DFT results

At the DD-PBE0 on HSE06 geometries level, an Al atom occupying an In lattice site ($\mathrm{Al_{In}}$) in cubic indium sesquioxide (charge +1, spin 1/2, on the In site with 6 O at a mean 2.19 Å, about C2 symmetry, nucleus: In with 6 O at 2.12 to 2.24 Å, 5.1 Å from the atom with the most spin, mean of 2 alike) (remark: the isotropic part lacks core polarization) shows a ¹¹⁵In isotropic hyperfine constant of -8.08 MHz and an anisotropic ¹¹⁵In hyperfine interaction constant b (A∥ = a + 2b) of 0.39 MHz.